Calculated properties

1. GeMg<sub>2</sub>O<sub>4</sub>Sn (Pm, No. 6): PBE+D3(BJ) (remark: doubtful: the cell and its end members may not have kept one structure) energy of mixing ΔE<sub>mix</sub> (reference states: MgSnO<sub>2</sub> and MgGeO<sub>2</sub>, both in space group P21/m) 16.67 meV per atom